Simulation summary

## AlPa₃ [I4/mmm, tetragonal]
r2SCAN results
B_0: 99 GPa